Cs$_{2}$KAuO$_{2}$ [No. 136]
functional: r²SCAN+rVV10
average QTAIM charge of Cs: 0.76 e
average QTAIM charge of K: 0.83 e
average QTAIM charge of Au: 0.09 e
average QTAIM charge of O: -1.23 e

Ag$_{2}$CuSnS$_{4}$ [No. 82]
functional: r²SCAN
modulus of rigidity: 16.1 GPa
E: 44.7 GPa
Poisson ratio (ν): 0.39
density ρ: 4.93 g/cc
incompressibility K: 65.5 GPa
elastic anisotropy (universal index): 1.4

Ti$_{3}$Au$_{2}$Ga [No. 123]
functional: r²SCAN
C$_{abs}$/V of a small sphere in water (400–700 nm): 17 μm²/μm³
C$_{abs}$/V of a small sphere in water (700–1350 nm): 6.5 μm²/μm³

Na$_{2}$Ag$_{2}$CuCl$_{6}$ [No. 12]
functional: r²SCAN
electron band mass: 13.00 m0

Tl$_{2}$CrCl$_{4}$ [No. 139]
functional: r²SCAN+U+rVV10
calculated band gap including spin-orbit coupling: 0.00 eV

Ag$_{4}$ZnAl$_{2}$ [No. 166]
functional: r²SCAN
imaginary part of the interband dielectric function at 3 eV: 12
imaginary part of the interband dielectric function at 5 eV: 2.9

IrGaSn [No. 139]
functional: r²SCAN
modulus of rigidity: 47.3 GPa
E: 127 GPa
Poisson ratio (ν): 0.34
density ρ: 10.9 g/cc
incompressibility K: 135 GPa
elastic anisotropy (universal index): 0.46

Ba$_{2}$PdPaO$_{6}$ [No. 123]
functional: r²SCAN
Fermi-level density of states: 0.078 per eV per atom